cubic titanium nitride (TiN) (#225), vacancy-assisted Os migration, replacing nitrogen, with a nitrogen-site vacancy as its partner / RPBE on r²SCAN geometries (remark: not checked against measurements) / solute–vacancy binding enthalpy at 0 K (positive when the pair is bound) 0.18 eV